At the BEEF-vdW level, MoRh6Sn [P4/mmm] shows a DOS within ~0.4 eV of EF of 0.748 states/eV per atom.
According to LDA+SOC, SrPt2As2 (010) [P2_1/c] (d_slab = 8.9 Å) has a DOS within ~0.4 eV of EF of 0.483 states/eV per atom.
At the r2SCAN+rVV10 level, neutral V_Co (next to 2 Co and 10 Ir) in Ir5Co3 [Cmmm] (simulation box of 32 atoms) shows a DOS within ~0.4 eV of EF of 1.104 states/eV per atom, a spin polarisation in the vicinity of the Fermi level of -14.48 %, a net spin magnetisation per cell of 27.73 μB and a maximum site-projected spin moment of 1.994 μB.
According to DFT-r2SCAN, V substituting for Mo in Ta3Mo2 [I4/mmm] (1 in 10) has a DOS within ~0.4 eV of EF of 0.913 states/eV per atom.
At the DFT-r2SCAN level, As substituting for Ga in Ti2GaC MAX phase [P63/mmc] (1 in 8) shows a DOS within ~0.4 eV of EF of 0.340 states/eV per atom.
At the MS0 level, Ba4Li3AgCu4As8 [I-42m] shows a DOS within ~0.4 eV of EF of 0.371 states/eV per atom.
At the DFT-r2SCAN level, Ta3W [P4/mmm] shows a DOS within ~0.4 eV of EF of 1.046 states/eV per atom.
At the HSE12s level, Sb_As in gamma-SrRh2As2 (1/10 substitution) shows a DOS within ~0.4 eV of EF of 0.422 states/eV per atom.
According to DFT-PBEsol, neutral Sr_Ca in SrCaAuSi3 [Fmmm] (simulation box of 24 atoms) has a DOS within ~0.4 eV of EF of 0.244 states/eV per atom.
At the N12 level, Ru6Ta5MoNi4 [Fmm2] shows a DOS within ~0.4 eV of EF of 1.048 states/eV per atom.
At the DFT-r2SCAN level, V3FeGaSe8 [R3m] shows a DOS within ~0.4 eV of EF of 0.315 states/eV per atom, a spin polarisation in the vicinity of the Fermi level of 7.92 % and a maximum site-projected spin moment of 2.235 μB.
At the HISS level, Fe_Ni (site 3 of 3) in Ca2IrNi4Sb3 [C222] (1/12 substitution) shows a DOS within ~0.4 eV of EF of 0.356 states/eV per atom, a spin polarisation in the vicinity of the Fermi level of -4.52 %, a net spin magnetisation per cell of 9.421 μB and a maximum site-projected spin moment of 3.229 μB.